Computed values

| formula | case | theory | remark | Bader charge of Hf (ground state) [e] |
|---|---|---|---|---|
| OH-terminated m-HfO2(-111) (terminal OH: 2.3 nm⁻², bridging OH: 2.3 nm⁻²) | surface Hf atom (bonded to 6 O, and to Cl of the adsorbate; 1.9 Å below the adsorbate-free surface's top heavy atom; one of 2 alike) beside the adsorbed product of the step O-H* + Si2Cl6 → O-Si(SiCl3)Cl2* + HCl (SiCl3 = trichlorosilyl), at a coverage of 0.76/nm² | r²SCAN on r²SCAN+rVV10 geometries | the product may have lower forms | 2.63 |